Computed values

r²SCAN+rVV10 on r²SCAN geometries gives one extra Ag atom in porous carbon-doped silicon oxide (SiCOH) with two methyl groups for each three Si (charge 0, mean over cells' lowest sites) (remark: not checked against measurements; the glass is a bond-switching model) a heat of solution relative to bulk Ag of 2.69 eV and an incorporation energy relative to an isolated Ag atom of -0.48 eV.
r²SCAN+rVV10 gives one Ar atom in SnO2 in the amorphous state (at one cell's lowest site, centred 1.93 Å from the nearest atom of the undisturbed glass, closest contact Ar to O 2.56 Å) (remark: not checked against measurements; a learned potential made the glass) an incorporation energy E_inc (free-gas reference, negative means bound) of 2.14 eV and a change in zero-point energy on dissolution of 0.04 eV.
r²SCAN predicts that an osmium dopant on a carbon site in V2AlC [#194] (remark: not checked against measurements) has an Os impurity formation energy, referenced to bulk Os and diamond of 6.36 eV.
PBEsol on r²SCAN geometries predicts that a gold dopant on a carbon site in Ti2AlC [#194] (remark: not checked against measurements) has an Au impurity formation energy, referenced to bulk Au and diamond of 6.12 eV.